Simulation summary

With rSCAN, we obtain for VCrB$_2$ (C2/m, #12) a D(E) averaged from about 0.4 eV below to about 0.4 eV above E$_F$ of 0.539 states/eV per atom.

With LDA, we obtain for RuZr$_5$N$_5$ (C2/m, #12) a D(E) averaged from about 0.4 eV below to about 0.4 eV above E$_F$ of 0.572 states/eV per atom.